At the r2SCAN+U level, orthorhombic Cr2ZrTaO8 (No. 65) shows an ε2 at 0.5 eV excluding the intraband (Drude) term of 2.4, an ε2 at 0.75 eV excluding the intraband (Drude) term of 4.2, an ε2 at 1 eV excluding the intraband (Drude) term of 1.7, an ε2 at 1.25 eV excluding the intraband (Drude) term of 0.68, an ε2 at 1.5 eV excluding the intraband (Drude) term of 1.0 and an ε2 at 2 eV excluding the intraband (Drude) term of 0.35.
According to r2SCAN+rVV10, monoclinic AgTaS3 (No. 11) has an average electron effective mass of 0.48 m_e.
According to DFT (r2SCAN), rhombohedral CuAu4Zn2Al (No. 166) has a volume-normalised absorption cross-section of a small spherical particle in water over 400–700 nm of 17 μm²/μm³ and a volume-normalised absorption cross-section of a small spherical particle in water over 700–1350 nm of 2.4 μm²/μm³.
At the DFT (r2SCAN) level, tetragonal Zr4InGe7 (No. 119) shows a computed band gap Eg of 0.0 eV.